First-principles data

C9H14O5 (P21) | r2SCAN+rVV10 | C11 20.8 GPa | C12 2.7 GPa | C13 9.7 GPa | C22 24.6 GPa | C23 7.9 GPa | C33 21.6 GPa
CoAu₂F₈ (C2/m) | r2SCAN+U+rVV10 | C46 -0.5 GPa
C₇H₁₀CoN₂O₁₁ (P1̄) | r2SCAN+U+rVV10 | C45 7.3 GPa | C46 -4.0 GPa | C56 -0.7 GPa
YZrCu₂ (P4/mmm) | r2SCAN | C11 135 GPa | C12 82.6 GPa | C13 63.9 GPa | C33 159 GPa | C44 33.4 GPa | C66 48.2 GPa
CsKTe₅ (Cm) | r2SCAN+rVV10 | C44 6.4 GPa | C55 12.9 GPa | C66 13.1 GPa | C15 -4.8 GPa | C25 -5.2 GPa | C35 4.0 GPa
Ba2AgGa4Al3 (P-4m2) | r2SCAN | C11 90.5 GPa | C12 29.0 GPa | C13 41.9 GPa | C33 90.6 GPa | C44 37.7 GPa | C66 31.9 GPa
2H-TaS2 (P63/mmc) | r2SCAN+rVV10 | C11 214 GPa | C12 66.9 GPa | C13 7.8 GPa | C33 44.3 GPa | C44 13.5 GPa
CaSc₄O₆ (Cmcm) | r2SCAN | C44 54.3 GPa | C55 70.6 GPa | C66 119 GPa
LaMg₁₁Al (C2/m) | r2SCAN | C44 43.8 GPa | C55 34.2 GPa | C66 31.9 GPa | C15 -0.1 GPa | C25 -2.8 GPa | C35 0.8 GPa
Ti2PtCu (P21/m) | r2SCAN | C44 62.8 GPa | C55 42.1 GPa | C66 66.0 GPa | C15 21.6 GPa | C25 -9.6 GPa | C35 2.8 GPa
SrP6N12H4 (Fmm2) | r2SCAN | C44 48.1 GPa | C55 91.6 GPa | C66 51.4 GPa
Y4BiSb2As (P2/m) | r2SCAN+rVV10 | C11 122 GPa | C12 34.3 GPa | C13 47.9 GPa | C22 121 GPa | C23 48.1 GPa | C33 109 GPa
Mn4Ni4GeSi3 (Pm) | r2SCAN | C11 203 GPa | C12 115 GPa | C13 85.4 GPa | C22 209 GPa | C23 110 GPa | C33 297 GPa
La6SnTe5 (C2/m) | r2SCAN+rVV10 | C11 96.0 GPa | C12 30.6 GPa | C13 47.5 GPa | C22 95.6 GPa | C23 47.6 GPa | C33 78.3 GPa
C12H2AgCl2N4 (P2/c) | r2SCAN+rVV10 | C46 -0.3 GPa
HoHg₃ (P6₃/mmc) | r2SCAN | C11 91.2 GPa | C12 65.5 GPa | C13 53.9 GPa | C33 121 GPa | C44 20.9 GPa